DFT results

The reaction O-H* + Ru(EtCp)(dmpd) → O-Ru(EtCp)* + Hdmpd (Ru(EtCp)(dmpd) = (2,4-dimethylpentadienyl)(ethylcyclopentadienyl)ruthenium) at a full inhibitor layer of butylphosphonic acid (bound by BuPO3H2 + OH* → PC4H10O3* + H2O; 0.7 per nm²) on methylated amorphous SiO2 with 2.8 Si-CH3/nm² and 1.4 OH/nm² (model of SiOCH) (supercell area of 1.45 nm²) was studied in ωB97M-V//r²SCAN+rVV10 (remark: not checked against measurements; one patch of a glass that a learned potential made; the slab may have a lower form; the top may be a constrained point on the way into the layer), where its ΔETS (vs. separated reactants) equals 1.29 eV and its transition-state energy difference between the inhibited and uninhibited surfaces (inhibited − uninhibited, each at its best site) equals 0.86 eV.
The reaction [C2H5O]* + Ru(EtCp)2 → EtCp* + [C2H5O]Ru(EtCp) (Ru(EtCp)2 = bis(ethylcyclopentadienyl)ruthenium) at a full inhibitor layer of ethanol (bound by EtOH + OH* → C2H5O* + H2O; 5.9 per nm²) on amorphous HfO2 with 6.7×10¹⁴ OH/cm² (supercell area of 1.19 nm²) was studied in rev-vdW-DF2//r²SCAN+rVV10 (remark: not checked against measurements; an inhibitor lifts off the surface, over an unknown barrier; from a constrained structure, not a true saddle; one patch of a glass that a learned potential made), where its ΔETS (vs. separated reactants) equals 4.09 eV and its activation energy from the adsorbed state equals 4.80 eV.
The reaction Hf(NMe2)4 → HfC8H24N4(H2)* (in which the surface's O-H bond parts, with what it took from the surface in brackets; Hf(NMe2)4 = tetrakis(dimethylamido)hafnium) at a full inhibitor layer of trimethoxy(propyl)silane (bound by Si(nPr)(OMe)3 + H* → SiC5H13O2* + CH4O; 1.6 per nm²) on amorphous Ta2O5 with 4.7×10¹⁴ OH/cm² (supercell area of 1.27 nm²) was studied in r²SCAN+rVV10 (remark: not checked against measurements; one patch of a glass that a learned potential made; the slab has a lower form; the top may be a constrained point on the way into the layer), where its ΔETS (vs. separated reactants) equals -0.15 eV.
The reaction HfCp(NMe2)3 → C11H22HfN3* + H* (by C-H scission; HfCp(NMe2)3 = (cyclopentadienyl)tris(dimethylamido)hafnium) at a full inhibitor layer of butyl(dimethylamino)dimethylsilane (bound by SiMe2(nBu)(NMe2) → SiC8H20N* + ½ H2; 2.0 per nm²) on bare W(110) slab (supercell area of 1.48 nm²) was studied in optB88-vdW//r²SCAN+rVV10 (remark: not checked against measurements), where its ΔETS (vs. separated reactants) equals 0.54 eV, its activation energy from the adsorbed state equals 1.76 eV and its transition-state energy difference between the inhibited and uninhibited surfaces (inhibited − uninhibited, each at its best site) equals 3.06 eV.
The reaction Na-O + H2O → Na-OH + H-O of one molecule with one Na-O bond in Na2Si2O5 in the amorphous state (site: one bond selected for low TS energy, length: 2.48 Å, attacked Na neighbours: 4 O, leaving O neighbours: 1 Si + 3 Na, angles to the bond at O: 96°, 120°, 121°) was studied in r²SCAN on r²SCAN+rVV10 geometries (remark: barely checked against measurements; a learned potential made the glass; other bonds change too; probably about 0.2 eV too low, to judge by coupled cluster on molecules; the search is unsure in glasses with a metal; leaves out any barrier to the bond's final parting; includes a lasting rearrangement of the glass), where its transition state energy ETS (referenced to the free gas and pristine glass) equals -0.54 eV.
Within optB88-vdW//r²SCAN+rVV10, the reaction Ru(EtCp)2 → C14H17Ru* + H* (by C-H scission; Ru(EtCp)2 = bis(ethylcyclopentadienyl)ruthenium) at a full inhibitor layer of acetic acid (bound by AcOH → C2H3O* + O* + ½ H2; 3.9 per nm²) on bare Mo(110) slab (supercell area of 1.54 nm²) (remark: not checked against measurements) is found to have a ΔETS (vs. separated reactants) of 0.75 eV, an activation energy from the adsorbed state of 1.93 eV, a transition-state energy difference between the inhibited and uninhibited surfaces (inhibited − uninhibited, each at its best site) of 3.23 eV and an energy change of reaction from isolated reactants to adsorbed products of -0.17 eV.
The reaction Hf(NEtMe)4 → Hf(NEtMe)3* + NEtMe* (Hf(NEtMe)4 = tetrakis(ethylmethylamido)hafnium) on amorphous Al2O3 with 7.2×10¹⁴ OH/cm² (supercell area of 2.22 nm²) was studied in r²SCAN+rVV10 (remark: this method missed its lab check on barriers; one patch of a glass that a learned potential made; the slab has a lower form), where its ΔETS (vs. separated reactants) equals -0.67 eV.
Within r²SCAN+rVV10, the reaction [C5H7O2]* + RuCp2 → C5H5* + [C5H7O2]Ru(C5H5) (RuCp2 = bis(cyclopentadienyl)ruthenium) at a full inhibitor layer of acetylacetone (enol) (bound by Hacac + NH2* → C5H7O2* + NH3; 3.4 per nm²) on a-Si3N4 with an areal density of 4.3 per nm² for NH2 and 4.3 per nm² for NH (supercell area of 1.16 nm²) (remark: not checked against measurements; from a constrained structure, not a true saddle; its edge-sharing tetrahedra may be unusually reactive; one patch of a glass that a learned potential made; the slab has a lower form) is found to have a ΔETS (vs. separated reactants) of 6.42 eV and an activation energy from the adsorbed state of 7.06 eV.
Within rev-vdW-DF2//r²SCAN+rVV10, the reaction HfCp(NMe2)3 → C11H22HfN3* + H* (by C-H scission; HfCp(NMe2)3 = (cyclopentadienyl)tris(dimethylamido)hafnium) on Ru(0001), with a full layer of H in fcc hollows (1.01 nm² cell) (remark: r2SCAN+rVV10 missed its lab check on barriers) is found to have a ΔETS (vs. separated reactants) of 0.35 eV.
Within r²SCAN on r²SCAN+rVV10 geometries, the reaction Ti-O + H2O → Ti-OH + H-O of one molecule with one Ti-O bond in SrTiO3 in the amorphous state (single site picked for low TS energy, d(Ti–O) = 1.76 Å, attacked Ti coordination 5 O, leaving O coordination 1 Ti + 2 Sr, angles to the bond at that O = 96°, 141°) (remark: barely checked against measurements; a learned potential made the glass; other bonds change too; probably about 0.2 eV too low, to judge by coupled cluster on molecules; the search is unsure in glasses with a metal; the attacked bond doesn't fully break) is found to have a transition state energy ETS (referenced to the free gas and pristine glass) of -0.25 eV.
The reaction Si-CH3 + HF → Si-F + CH4 of one molecule with one Si-CH3 bond in porous OSG (SiCOH) network of composition Si27C18O45H54 with three Si atoms for every two methyl groups (one site picked for a low-lying product, d(Si–C) = 1.84 Å, attacked Si bound to 3 O + 1 C, leaving C to 3 H + 1 Si, ∠Si–C–X = 109°, 111°, 113°) was studied in r²SCAN+rVV10 (remark: barely checked against measurements; the glass is a bond-switching model; probably about 0.2 eV too low, to judge by coupled cluster on molecules), where its transition state energy ETS (referenced to the free gas and pristine glass) equals 1.37 eV and its energy barrier relative to the most stable pre-reaction complex at the bond equals 1.59 eV.
Within rev-vdW-DF2//r²SCAN+rVV10, the reaction [C2H3O2]* + Zr(NMe2)4 → NMe2* + [C2H3O2]Zr(NMe2)3* (Zr(NMe2)4 = tetrakis(dimethylamido)zirconium) at a full inhibitor layer of acetic acid (bound by AcOH + OH* → C2H3O2* + H2O; 4.5 per nm²), less one molecule per cell, on hydroxylated m-ZrO2(-111) slab carrying 4.5 bridging OH per nm² (supercell area of 1.33 nm²) (remark: not checked against measurements; from a constrained structure, not a true saddle; the constraint may raise the top) is found to have a ΔETS (vs. separated reactants) of 0.40 eV and an activation energy from the adsorbed state of 1.23 eV.
Within rev-vdW-DF2//r²SCAN+rVV10, the reaction MoF6 → MoF5* + F* at a full inhibitor layer of bis(dimethylamino)dimethylsilane (bound by SiMe2(NMe2)2 → SiC4H12N* + C2H6N*; 1.1 per nm²), less one molecule per cell, on clean (100) surface of TiN (supercell area of 1.78 nm²) (remark: not checked against measurements; a higher saddle may lie on the way) is found to have a ΔETS (vs. separated reactants) of -3.95 eV, an activation energy from the adsorbed state of 0.55 eV and a transition-state energy difference between the inhibited and uninhibited surfaces (inhibited − uninhibited, each at its best site) of -0.33 eV.
The reaction Si-C + H2O → Si-OH + H-C of one molecule with one Si-C bond in amorphous SiOCN with 11% H (modelled as Si40O40N18C10H14) (lowest found in a search over such bonds) was studied in PBE0-D3(BJ) on r²SCAN+rVV10 geometries (remark: barely checked against measurements; the glass is a bond-switching model; probably about 0.2 eV too low, to judge by coupled cluster on molecules), where its transition state energy ETS (referenced to the free gas and pristine glass) equals 0.41 eV.
Within r²SCAN on r²SCAN+rVV10 geometries, the reaction Si-H + H2O → Si-OH + H2 of one molecule with one Si-H bond in amorphous SiCN:H dielectric whose H atomic fraction is 21% (represented by Si46N32C26H28) (at one 1.49 Å bond picked for a low transition state and for a low product, with the attacked Si bonded to 1 H and 3 N, and the leaving H to 1 Si) (remark: barely checked against measurements; the glass is a bond-switching model; this glass's gap and easiest reactions may be those of defects; probably about 0.2 eV too low, to judge by coupled cluster on molecules) is found to have a transition state energy ETS (referenced to the free gas and pristine glass) of 0.98 eV and an energy barrier relative to the most stable pre-reaction complex at the bond of 1.47 eV.
Within optB88-vdW//r²SCAN+rVV10, the reaction C4H9S* + NH3 → BuSH + NH2* at a full inhibitor layer of butanethiol (bound by BuSH → C4H9S* + ½ H2; 6.1 per nm²) on bare Cu(111) (1.48 nm² cell) (remark: r2SCAN+rVV10 missed its lab check on layers' densities and losses; a higher saddle may lie on the way) is found to have a ΔETS (vs. separated reactants) of 1.49 eV.